formula & space group & system & functional & remark & result \\
\hline
Pt$_2$SnSSe$_5$ & #156 & neutral V$_\text{S}$ center, supercell size: 36 atoms & HSE06+D3(BJ) & - & calculated gap between filled and empty levels 0.000 eV \\
ScSeS & #12 & neutral Sc$_\text{Se}$ center, 36-atom supercell, referenced to the pure elements & HSE & doubtful: it includes the strain energy of another functional's geometry & defect formation energy -0.96 eV \\
CrNbS$_5$ & #11 & 2D sheet, 1 ML & rVV10 & - & net moment 0.35 μB/atom \\
In$_8$La$_3$Ca & #160 & - & MACE-MPA-0 (machine-learned potential) & - & shear modulus (Hill average) 23.83 GPa; Young's modulus (Hill average) 60.44 GPa; elastic constant C11 75.60 GPa; elastic constant C12 27.73 GPa; elastic constant C13 26.60 GPa; elastic constant C33 77.61 GPa \\